| compound | symmetry | case | theory | remark | E_f [eV atom⁻¹] | measured |
|---|---|---|---|---|---|---|
| In7Te10 | R32 | - | PET-OMat-S (machine-learned potential) | - | -0.33 | - |
| rhombohedral germanium(II) selenide | - | - | SevenNet-0 (machine-learned potential) | - | -0.23 | GeSe (Pnma): formation enthalpy -50.3 kJ/mol (298.15 K) |
| TaNbW₁₂ | #65 | - | DFT-r2SCAN | doubtful: it includes the strain energy of another functional's geometry | -0.03 | - |
| ZrMoS₄ | #59 | two-dimensional crystal, 1L | PBE+D3(BJ) | - | -1.03 | - |
| MgCdTe2 | P3m1 | - | DFT-PBE | - | -0.66 | - |
| SnGeSi₄ | #44 | - | PET-OMAD-S (machine-learned potential) | - | 0.08 | - |
| Mn₂FeCo₅ | #12 | - | PET-OMat-S (machine-learned potential) | - | 0.05 | - |
| W2TiSnS8 | C2/m | - | PET-OMAD-S (machine-learned potential) | - | -0.71 | - |
| InGa₂Al₂As₅ | #160 | - | DFT (LDA) | doubtful: it includes the strain energy of another functional's geometry | -0.35 | - |
| Ga₂Al₂Sb₃As | #160 | - | PET-MAD-S 1.6 (machine-learned potential) | - | -0.30 | - |
| silicon(IV) oxide (SiO₂) | #181 | - | DFT-PBE | doubtful: it includes the strain energy of another functional's geometry | -2.80 | SiO2 (alpha quartz, P3121): formation enthalpy -910.94 kJ/mol |
| PbGeSe₂ | #26 | - | DFT (LDA) | - | -0.33 | - |
| In₂Al₃PAs₄ | #44 | - | DFT-PBEsol | - | -0.34 | - |
| β-molybdenum(IV) telluride | - | two-dimensional crystal, 1L | PBE+D3(BJ) | - | -0.12 | - |
| W₂MoS₆ | #8 | two-dimensional crystal, 1L | PET-MAD-S 1.6+D3(BJ) (machine-learned potential) | - | -0.94 | - |
| Ta₃V₃B₄ | #10 | - | DFT-PBEsol | - | -0.68 | - |
| Ga4Al4P7As | P3m1 | - | WC | doubtful: it includes the strain energy of another functional's geometry | -0.48 | - |
| Si₂GeN₄ | #1 | - | DFT-PBE | - | -0.73 | - |
| tetragonal strontium molybdate(VI) | - | - | RPBE | doubtful: it includes the strain energy of another functional's geometry | -2.48 | formation enthalpy -1544 kJ/mol |
| Pt4Bi3Sb5 | R3 | - | optB88-vdW | doubtful: it includes the strain energy of another functional's geometry | -0.34 | - |
| Zr2CSi | Pmc21 | - | optB88-vdW | doubtful: it includes the strain energy of another functional's geometry | -0.46 | - |
| K₂BiAsSnS₆ | #143 | - | DFT-r2SCAN | doubtful: it includes the strain energy of another functional's geometry | -0.73 | - |
| WTaSTe₃ | #6 | - | DFT-PBE | doubtful: it relaxed to a cell whose proportions differ from the given one's by over 8% | -0.31 | - |
| Sn₃Ge₅ | #215 | - | DFT-PBE | doubtful: it includes the strain energy of another functional's geometry | 0.05 | - |
| Al₂GaPAs₂ | #1 | - | DFT-r2SCAN | doubtful: it includes the strain energy of another functional's geometry | -0.60 | - |
| chloromagnesite (anhydrous magnesium chloride) | - | - | DFT-r2SCAN | doubtful: it includes the strain energy of another functional's geometry | -2.15 | formation enthalpy -642 kJ/mol (CdCl2 type) |
| B31 nickel monosilicide | - | - | DFT-PBEsol | doubtful: it includes the strain energy of another functional's geometry | -0.58 | formation enthalpy -20.6 kcal/mol (298 K) |
| In2TeSe | Cm | - | DFT (LDA) | doubtful: it includes the strain energy of another functional's geometry | -0.39 | - |
| SnHf₂SiO₈ | #47 | - | DFT-PBEsol | doubtful: it includes the strain energy of another functional's geometry | -2.71 | - |
| diantimony triselenide (Sb₂Se₃) | #62 | - | rev-vdW-DF2 | - | -0.24 | formation enthalpy -30.5 kcal/mol (298 K, high-temperature calorimetry) |
| Tl₂TiF₆ | #164 | - | SCAN | doubtful: it includes the strain energy of another functional's geometry | -2.98 | - |
| NiCu | #129 | - | DFT-PBEsol | - | 0.02 | - |